Calculated properties

Calculations on an In atom dissolved interstitially in amorphous Cu50Ta50 (seeded in the largest open-volume sites and relaxed, site-averaged) with r2SCAN (remark: a learned potential made the glass) yield a Bader charge of In at rest of -0.09 e, an atoms-in-molecules (AIM) volume of In at its stable site of 17.8 Å³, a local magnetic moment of In in the relaxed position of 0 Bohr magnetons and a dNN of In at its relaxed site of 2.56 Å.
With r2SCAN, we obtain for In migration by the interstitial mechanism in Ta4N5 in I4/m an indium Bader net charge in the minimum-energy state of 1.78 e, a magnetic moment of In in the lowest-energy state of 0 Bohr magnetons, a defect relaxation volume in the ground state of 12.6 Å³ and a shortest In–N interatomic distance in the most stable configuration of 2.18 Å.
With r2SCAN, we obtain for antisite In on the As sublattice in CuAu-I ordered InGaAs2 (q = +2, mostly random alloy modeled by alternating In/Ga (001) layers) (remark: the ground state's spin is unsure) a Bader charge on a single In atom at 0.0 Å from the defect centre of 0.14 e, a Bader charge on a single Ga atom at 2.6 Å from the defect centre of 0.44 e, a Bader charge on a single Ga atom at 2.7 Å from the defect centre of 0.46 e, a mean Bader charge on 2 In atoms at 3.0 Å from the defect centre of 0.57 e, a mean Bader charge on 2 As atoms at 3.8 Å from the defect centre of -0.67 e and a mean Bader charge on 2 As atoms at 3.9 Å from the defect centre of -0.68 e.